Crystal & System & Method & Remark & Enthalpy at 298 K relative to the separated reactants [kJ/mol] \\
\hline
intermediate of the gas-phase ligand exchange MnCp2 + Al(CH3)3 → Mn(CH3)Cp + Al(CH3)2Cp & sextet, with both the old and the new bonds & r²SCAN-D4//ωB97X-D3(BJ) & not checked against measurements; a ground state's spin is unsure & -52.5 \\
product complex of the gas-phase ligand exchange Mo((CH3)3CN)2(N(CH3)2)2 + AlH(CH3)2 → MoH((CH3)3CN)2(N(CH3)2) + Al(N(CH3)2)(CH3)2 & singlet & PBE0-D3(BJ)//ωB97X-D3(BJ) & not checked against measurements & -205.9 \\
the product complex of the gas-phase ligand exchange MoOCl4 + Ga(CH3)3 → MoO(CH3)Cl3 + Ga(CH3)2Cl & singlet & r²SCAN-D4//ωB97X-D3(BJ) & not checked against measurements & -112.0 \\
the product complex of the gas-phase ligand exchange TaHF4 + SiH4 → TaH2F3 + SiH3F & singlet & PBE0-D3(BJ)//ωB97X-D3(BJ) & not checked against measurements & 37.6 \\
reactant complex of the gas-phase protolysis MoCp2Cl2 + HCOOH → Mo(HCOO)Cp2Cl + HCl & singlet & PBE0-D3(BJ)//ωB97X-D3(BJ) & not checked against measurements & -54.1 \\
post-reactive complex for RuHCl(CO)3 + AlH3 → RuH2(CO)3 + AlH2Cl (ligand exchange, gas phase) & singlet & ωB97M-V//ωB97X-D3(BJ) & not checked against measurements & -287.8 \\
pre-reaction complex of the gas-phase protolysis SiHCl2OH + H2O → SiHCl(OH)2 + HCl & singlet & PW6B95-D3(BJ)//ωB97X-D3(BJ) & not checked against measurements & -27.5 \\
product complex of the gas-phase protolysis Ir(acac)3 + HI → Ir(acac)2I + Hacac & singlet; Hacac: acetylacetone (enol), acac: acetylacetonate & r²SCAN-D4//ωB97X-D3(BJ) & not checked against measurements & -46.5 \\
reactant-side complex (gas-phase ligand exchange, HfH3I + BH3 → HfH4 + BH2I) & singlet & PW6B95-D3(BJ)//ωB97X-D3(BJ) & not checked against measurements & -253.7 \\
post-reactive complex for InH(CH3)2 + BH3 → InH2(CH3) + BH2CH3 (ligand exchange, gas phase) & singlet & ωB97M-V//ωB97X-D3(BJ) & not checked against measurements & -140.1 \\
pre-reaction complex of the gas-phase silylation NiCl2 + SiH2Cl2 → Ni(SiHCl2)Cl + HCl & triplet & ωB97M-V//ωB97X-D3(BJ) & not checked against measurements & -41.3 \\
the reactant complex of the gas-phase abstraction MoO2(acac)2 + OH → MoO2(CH3C(O)CHC(CH2)O)(acac) + H2O & doublet; acac: acetylacetonate & r²SCAN-D4//ωB97X-D3(BJ) & not checked against measurements & -50.0 \\